G0W0@ωB97X-D3(BJ)//ωB97X-D3(BJ) gives gaseous TiCl3(NHtBu) (name: (tert-butylamido)trichlorotitanium) (remark: not checked against measurements) a binding energy of occupied level 1 counted down from the HOMO, degenerate levels counted once of 9.9 eV, a binding energy of occupied level 2 counted down from the HOMO, degenerate levels counted once of 11.3 eV, a binding energy of occupied level 3 counted down from the HOMO, degenerate levels counted once of 11.8 eV, a binding energy of occupied level 4 counted down from the HOMO, degenerate levels counted once of 12.2 eV, a binding energy of occupied level 5 counted down from the HOMO, degenerate levels counted once of 12.4 eV and a binding energy of occupied level 6 counted down from the HOMO, degenerate levels counted once of 12.8 eV.
HSE06 on r2SCAN geometries gives an O atom (bonded to 2 Ga and 1 Zn; 3.53 Å from the defect) at interstitial H (charge -1; as H on metal; nearest metals Ga at 1.7 Å, Zn at 1.8 Å, Ga at 2.7 Å, Ga at 3.1 Å and In at 3.2 Å) in amorphous indium gallium zinc oxide with an atomic ratio of In:Ga:Zn = 2:3:1 (remark: such values missed their lab check; a learned potential made the glass; usually not the lowest form at this charge) a C_Q (e²qQ/h) of ¹⁷O of 5.03 MHz.
HSE06+D3(BJ)//r2SCAN+rVV10 gives 6-atom Cu cluster on clean Si(100), p(2×2) asymmetric-dimer reconstruction (most favorable adsorption geometry found, cluster unreacted with the surface) (remark: the same calculation in r2SCAN+rVV10 missed its lab check) a cohesive energy per atom of the adsorbed cluster, including its bonding to the surface, vs. free atoms (positive = bound) of 3.18 eV and a fragmentation energy, N → 4 + 2 atoms, both fragments adsorbed of 0.12 eV.
r2SCAN meta-GGA gives the 18 O atoms (those within 4 Å of the defect) at an O vacancy with one H 2.2 Å away (charge -1; as H on metal; the missing O was bonded to 3 Ga; the metals nearest to the vacant site are Ga at 1.5 Å, Ga at 1.6 Å, Ga at 2.2 Å, In at 3.2 Å and Ga at 3.4 Å) in amorphous oxide of In and Ga in the atomic ratio 1:5 (remark: not checked against measurements; a learned potential made the glass; metals trap two of the electrons, and in HSE06 such forms are almost never as stable as charge +1; without the cell's charged background, about 0.2 eV higher per unit of positive charge) an average O 1s XPS binding-energy shift (initial-state approximation, referenced to the same atoms without the defect) of -0.14 eV.
transition-state theory on rev-vdW-DF2//r2SCAN+rVV10 predicts that the reaction O-Ta(NMe2)4* → O-Ta(NMe2)2(NMeCH2)* + HNMe2 (hydrogen transfer between ligands; following O-H* + Ta(NMe2)5 → O-Ta(NMe2)4* + HNMe2; the grafted Ta is bonded to one O of the surface) on α-cristobalite SiO$_{2}$(101) slab with 4.9 single Si–OH groups per square nanometer of surface (simulation box cross-sectional area: 1.63 nm2) (remark: not checked against measurements; a lower path may exist) has a log10 of the first-order rate constant for barrier crossing in 1/s at 100 °C of -5.8, a log10 of the first-order rate constant for barrier crossing in 1/s at 200 °C of -1.8, a log10 of the first-order rate constant for barrier crossing in 1/s at 300 °C of 0.7 and a log10 of the first-order rate constant for barrier crossing in 1/s at 400 °C of 2.6.
HISS gives a regular Sn-O bond near the interface of amorphous SiO2 on rutile SnO2(101) (0.8 Å into the rutile SnO2 from interface 1, total charge 0, reaction: Sn-O + H2 → Sn-H + H-O) (remark: one path at one site in one model; the bonds that change differ from those named; not checked against measurements) a barrier for the forward reaction of 0.81 eV, an E$_{a}$,rev of 1.73 eV and a reaction energy ΔE$_{r}$ (E$_{FS}$ − E$_{IS}$) of -0.92 eV.
rev-vdW-DF2 gives an ordered monolayer of the carboxylic acid C11H5F17O2 (R-COOH → RCOO* + H*, R = 1H,1H,2H,2H-perfluorodecyl, H* on a surface anion) on clean h-La$_{2}$O$_{3}$(0001) surface (molecular coverage 2.99 nm⁻², 2 per periodic cell) (remark: not checked against measurements; includes a rearrangement of the surface) an average reaction energy per adsorbate (uncoated surface and gas as reference, negative = favourable) of -2.44 eV and a ΔE$_{rxn}$ per unit area (vs uncoated surface + gas, negative if exothermic) of -7.3 eV/nm².
r2SCAN meta-GGA predicts that an H atom (neighbours Ga at 1.62 Å (which has 4 O); nearest O at 2.43 and 2.50 Å) at interstitial H (charge -1; as H on metal; nearest metals Ga at 1.6 Å, Ga at 2.3 Å, Ga at 2.8 Å, Ga at 2.9 Å and Zn at 3.0 Å) in amorphous oxide of Ga and Zn in the atomic ratio 5:1 (remark: such values missed their lab check, which had only other elements; a learned potential made the glass; usually not the lowest form at this charge) has a C_Q(²H) of 0.065 MHz and a η (EFG) of 0.07.
optB88-vdW//rev-vdW-DF2 gives Ru(Me-amd)2(CO)2 adsorbed on Ru(0001) precovered with 4.4 C2H5 per nm² (1.59 nm² cell, Me-amd: N,N'-dimethylacetamidinate) (remark: the same calculation in rev-vdW-DF2 missed its lab check on clean surfaces; the layer rearranges into a higher form than its reference, and a lower one may exist; the search may have missed a lower arrangement of the layer; it binds differently on the clean surface) a change in adsorption energy relative to the clean surface (positive = weaker binding) of 2.41 eV.
r2SCAN meta-GGA predicts that an O atom (bonded to 3 In and 1 Ga at 2.03 to 2.28 Å) in amorphous oxide of In and Ga in the atomic ratio 2:1 (pristine, quenched model 3) (remark: such values missed their lab check; a learned potential made the glass) has a C_Q (e²qQ/h) of ¹⁷O of -1.90 MHz and a η (EFG) of 0.58.
r2SCAN-D4//ωB97X-D3(BJ) predicts that the gas-phase dissociative electron attachment e⁻ + Ti(CH2Ph)Cl3 → TiCl3⁻ + CH2Ph (remark: not checked against measurements) has a 0 K thermochemical threshold energy of 0.08 eV.
RPBE predicts that Ta at the Σ3 (112)[1-10] symmetric tilt grain boundary in fcc Ir (1.38 solute atoms per nm²) (remark: the same calculation in r2SCAN missed its lab check; the solute's site lies off the boundary plane) has a ΔE$_{seg}$ of the lowest-energy segregation site vs. the most stable bulk Ir site (negative = favourable) of 0.14 eV.
HSE06 hybrid DFT predicts that O on N's site next to a vacancy of B in h-BN (P63/mmc) (at the measured lattice, charge 0, spin 1, about C2v symmetry, nucleus: N with 3 B at 1.44 to 1.45 Å, 2.37 Å from the atom with the most spin, mean of 2 alike) has a ¹⁴N A-tensor eigenvalue of smallest magnitude of 5.46 MHz, an intermediate-magnitude principal value of the ¹⁴N hyperfine tensor of 5.46 MHz, an A(¹⁴N) principal value (largest in magnitude) of 9.70 MHz and a part of the ¹⁴N hyperfine constant a$_{iso}$ due to core-electron spin polarization of -1.17 MHz.
HSE06 (relaxed in HSE06) gives V_O in a-In-Sn-Zn-O (In:Sn:Zn = 1:1:1) (20 electron-trapping sites sampled, Fermi level at the CBM) (remark: a learned potential made the glass; not checked against measurements) a sites stable in the +2 charge state, as a share of all sites of 75 % and a sites stable in the 0 charge state, as a share of all sites of 25 %.
HSE06 hybrid DFT gives germanium incorporated on the zirconium sublattice complexed with carbon incorporated on the oxygen sublattice in monoclinic ZrO$_{2}$ (P2$_{1}$/c, No. 14) (charge -1, spin 1/2, on the O site with 4 Zr at a mean 2.21 Å, about C1 symmetry, nucleus: Zr with 6 O at 2.02 to 2.34 Å and 1 C at 2.32 Å, 2.32 Å from the atom with the most spin) (remark: this charge is never the stable one) a ⁹¹Zr quadrupole coupling constant C$_{Q}$ of -34.8 MHz, a quadrupole asymmetry parameter of 0.74, a ∫(ρ↑ − ρ↓) dV over the atom's Voronoi cell of 0.019 electrons, a PAW-sphere s spin population of the atom of 0.002 electrons, a site-projected net spin of p character (PAW sphere) of 0.002 electrons and a N$_{d}$↑ − N$_{d}$↓ in the atom's PAW sphere of 0.005 electrons.
LAK on r2SCAN geometries gives a Zn atom (bonded to 4 O; 3.16 Å from the defect) at an O vacancy with one H 3.0 Å away (charge -1; as H on metal; the missing O was bonded to 1 Ga and 2 Zn; the metals nearest to the vacant site are Ga at 1.6 Å, Zn at 1.7 Å, Zn at 2.0 Å, Zn at 3.0 Å and Zn at 3.2 Å) in amorphous In-Ga-Zn oxide (In:Ga:Zn = 5:1:3) (remark: such values missed their lab check; a learned potential made the glass; it may ionize in a larger cell; metals trap two of the electrons, and in HSE06 such forms are almost never as stable as charge +1) a QCC C_Q for Zn-67 of 27.2 MHz.
r2SCAN ΔSCF predicts that an O atom (neighbours Ga at 1.91 Å (which has 5 O), Ga at 1.92 Å (4 O), Zn at 1.97 Å (4 O), Ga at 2.28 Å (5 O); 3.67 Å from the defect) at interstitial H (charge -1; as H on metal; nearest metals Ga at 1.8 Å, Zn at 1.8 Å, Zn at 2.8 Å, In at 2.9 Å and Ga at 3.1 Å) in amorphous indium gallium zinc oxide with an atomic ratio of In:Ga:Zn = 1:3:2 (remark: not checked against measurements; a learned potential made the glass; usually not the lowest form at this charge; without the cell's charged background, about 0.2 eV higher per unit of positive charge) has a XPS chemical shift ΔE$_{b}$ of the O 1s level relative to its mean in the defect-free film of -0.59 eV.
PBEsol + non-self-consistent spin-orbit coupling on rescaled r2SCAN geometries gives Re (P63/mmc) (remark: not checked against measurements) a bulk ballistic conductance per unit area along [11-20] at 300 K of 0.973 ×10¹⁵ S/m².
r2SCAN+rVV10 gives the band of the umbrella of CH3 bonded to C (mixed with the antisymmetric deformation of CH3 bonded to C; one mode per cell) at the reacting site before the step Et* + H* → C2H6 (earlier: C2H6 dissociates at a bond to H) on Rh(111) with no preadsorbed species (computational cell 1.0 nm² in area) an assigned motion's contribution to the vibrational band of 63 %.
rev-vdW-DF2 gives an ordered monolayer of the thiol C11H25NS (R-SH → RS* + H*, R = 11-aminoundecyl, H* on a surface anion) on unfunctionalized GaN(10-10) (remark: not checked against measurements; a small difference, which magnifies errors) an energy change per molecule added on taking the packing density from 2.43 to 3.04 per nm² (negative if energy is released) of -3.9 eV and an energy change per molecule added on taking the packing density from 3.04 to 4.06 per nm² (negative if energy is released) of -3.8 eV.
BEEF-vdW on rescaled rev-vdW-DF2 geometries gives W in place of one Al atom 2.9 Å below the Al-terminated NiAl(100) surface (remark: the same calculation in rev-vdW-DF2 missed its lab check on pure metals) a segregation energy relative to the equivalent site 5.7 Å below the surface (negative if this site is favored) of -0.17 eV.
PBEsol on HSE06 geometries gives tin incorporated on the gallium sublattice complexed with magnesium incorporated on the gallium sublattice in β-Ga$_{2}$O$_{3}$ (charge +1, spin 1/2, on the Ga site with 6 O at a mean 2.00 Å and the Ga site with 6 O at a mean 2.00 Å, about C1 symmetry, nucleus: O with 2 Ga at 1.81 to 1.82 Å and 1 Mg at 1.98 Å, 2.89 Å from the atom with the most spin) a ¹⁷O isotropic hyperfine coupling constant of -5.30 MHz, a ¹⁷O anisotropic hfi parameter (A∥ − a)/2 of -13.8 MHz, a quadrupolar coupling constant χ of oxygen-17 of 4.32 MHz and a ∫(ρ↑ − ρ↓) dV over the atom's Voronoi cell of 0.089 electrons.
DFT (PBEsol) gives a free-standing 1.4 nm thick (111) film of Ni (Fm-3m) (7 atomic layers, 300 K, current along [10-1]) (remark: not checked against measurements) a width-normalised ballistic conductance for a chemical potential shift of -0.2 eV of 28.8 G₀/nm, a width-normalised ballistic conductance for a chemical potential shift of -0.1 eV of 29.0 G₀/nm, a width-normalised ballistic conductance for a chemical potential shift of +0.1 eV of 30.4 G₀/nm and a width-normalised ballistic conductance for a chemical potential shift of +0.2 eV of 28.2 G₀/nm.
DFT-LDA gives polar Pca2₁ ZrO$_{2}$ with cation-site fractions of 6.25% Sr and 6.25% W (zero external stress, single Zr$_{28}$Sr$_{2}$W$_{2}$O$_{64}$ SQS cell, concerted ferroelectric switching via tetragonal geometry) (remark: not checked against measurements) an energy of the polarization-reversed state with respect to the starting state, for a fixed dopant arrangement of -11.3 meV per formula unit and a P$_{s}$ = ΔP/2 along the c axis of 53.9 μC cm⁻².